Computed values

When the aqueous-phase conversion of [TeO(OH)₅]⁻ to [TeO(H₃SiO₄)(OH)₄]⁻ by H₄SiO₄ with release of H₂O (ligand, in any protonation state: silicate) is calculated with ωB97M-V/C-PCM//B3LYP-D4 with no outer waters (remark: not checked against measurements, and ωB97M-V/SMD's mean absolute error on binding constants is 8.1 log units), the log10 of the equilibrium constant at 25 °C is 3.9.
When the gas-phase dissociative electron attachment e⁻ + SiMe4 → SiMe3⁻ + CH3 is calculated with PBE0-D3(BJ)//ωB97X-D3(BJ) (remark: not checked against measurements), the thermochemical threshold energy at 0 K is 3.07 eV.
We ran RPBE//r2SCAN+rVV10 on the reaction C2H5* → H* + C2H4(g) (β-hydride elimination; the group's β H atom goes to a surface Si atom that is two bonds from its site) at the two atoms of one dimer (Si-C2H5 and Si-H) on otherwise uncovered silicon (001) surface with 2×1 periodicity (2.36 nm² cell) (remark: not checked against measurements; a state with two lone dangling bonds may have a lower, spin-polarized form) and found that its activation barrier is 1.77 eV, its reverse barrier (from the adsorbed products) is 0.43 eV and its overall barrier (largest rise from any state to a later one, desorption included) is 1.77 eV.
We ran r2SCAN+rVV10 on the reaction O-H* + MoOCl4 → O-MoOCl3* + HCl at a full inhibitor layer of (dimethylamino)trimethylsilane (bound by SiMe3(NMe2) + H* → SiC3H9* + C2H7N; 2.7 per nm²) on amorphous Al2O3 with 7.2 OH per nm² (1.11 nm² cell) (remark: not checked against measurements; one patch of a glass that a learned potential made; the slab has a lower form) and found that its transition-state energy (relative to the separated reactants) is 0.68 eV, its activation barrier (from the adsorbed state) is 1.40 eV, its shift of the transition-state energy by the inhibitor (inhibited less uninhibited surface, each at its best site) is 1.95 eV, its reaction energy (from the separated reactants to the adsorbed products) is 0.46 eV and its reaction energy (from the separated reactants to the separated products) is 0.46 eV.
We ran rev-vdW-DF2 on CHCCHC adsorbed on Rh(111) and found that its shortest bond from adsorbate C to surface Rh is 1.95 Å, its longest C-C bond length within the adsorbate is 1.44 Å and its C-H bond length within the adsorbate is 1.09 Å.
When Al on the Ni site at the Σ11 (113)[11̄0] symmetric tilt grain boundary in fluorite NiSi₂ (one solute atom per 0.72 nm²) is calculated with DFT (PBEsol) (remark: not checked against measurements), the Rice-Wang change in the work of separation per solute atom (negative if embrittling) (solute at its most stable site on either fracture surface) is -1.39 eV.
When NH3 adsorbed on a full inhibitor layer of bis(dimethylamino)dimethylsilane (bound by SiMe2(NMe2)2 + H* → SiC4H12N* + C2H7N; 2.1 per nm²) on amorphous SiO2 with 4.1 OH per nm² (1.45 nm² cell) is calculated with transition-state theory on optB88-vdW//r2SCAN+rVV10 (remark: r2SCAN+rVV10 missed its lab check on layers' densities and losses; one patch of a glass that a learned potential made; the slab has a lower form), the Arrhenius activation energy of molecular desorption (250 °C) is 0.26 eV, the log10 of the rate constant of molecular desorption in s⁻¹ (150 °C) is 12.3 and the log10 of the rate constant of molecular desorption in s⁻¹ (250 °C) is 12.9.
When the 180° domain wall on (11-20) in wurtzite Al0.500Ga0.500N (the armchair inversion boundary, one random arrangement of 240 sites) is calculated with r2SCAN+rVV10 (remark: not checked against measurements), the wall energy is 355 mJ/m² and the mean barrier for the wall to move one step, held flat is 330 mJ/m².